crystal, symmetry, theory, result
K3NiO2, P42/mnm, r2SCAN meta-GGA, gap slope with pressure -15.2 meV/GPa; calculated gap slope with log volume 0.47 eV; calculated least direct gap slope with log volume 0.25 eV; log moment slope with log volume 0.18; hydrostatic bulk modulus 31.2 GPa
Ac2MgRhO6, P21/c, r2SCAN meta-GGA, volume 12.8 Å³/atom